Simulation summary

Task: estimate the r²SCAN result for Ba2FeInO6 in Fm-3m (remark: not the ground state).
Answer: formation energy -2.19 eV/atom

Q: What does rVV10 give for TiHf2Te6 in R-3, no. 148?
A: The formation energy is -0.71 eV/atom.

Q: What does PBEsol give for SnNiTi in P63/mmc, no. 194?
A: The formation energy is -0.46 eV/atom.

Task: estimate the PET-OMAD-S (machine-learned potential) result for Ti4CAs2N in P-3m1.
Answer: formation energy -1.23 eV/atom